{"compound": "(112̄0)-oriented ZnAlSbTe surface", "space_group": "R3m, #160", "method": "DD-RSH-CAM, as a correction to r2SCAN+rVV10", "ionisation energy by DD-RSH-CAM [eV]": 5.36, "electron affinity by DD-RSH-CAM [eV]": 3.06}
{"compound": "TaNb₂C₃", "space_group": "Immm, #71", "method": "r2SCAN meta-GGA", "shear modulus [GPa]": 221, "Young's modulus [GPa]": 540}
{"compound": "Sr2LaGaO5", "space_group": "Pna21", "method": "r2SCAN meta-GGA", "shear modulus [GPa]": 50, "Young's modulus [GPa]": 124}
{"compound": "TiV₂Mo₃B₄", "space_group": "Amm2, #38", "method": "r2SCAN meta-GGA", "bulk modulus [GPa]": 285}
{"compound": "Ag2ZnAl", "space_group": "Pmm2", "system": "(100) surface", "method": "r2SCAN meta-GGA", "work function [eV]": 4.2}
{"compound": "GdPb", "space_group": "P4/mmm, #123", "method": "r2SCAN meta-GGA", "formation energy [eV per atom]": -0.6}
{"compound": "tetragonal Ba₂CoSi₂O₇", "method": "r2SCAN meta-GGA", "magnetic moment [μB per atom]": 0.0}
{"compound": "AuZr7O16", "space_group": "P1", "method": "r2SCAN meta-GGA", "density [g/cm³]": 6.62, "energy above competing phases [meV/atom]": 84, "cohesive energy [eV/atom]": 6.90}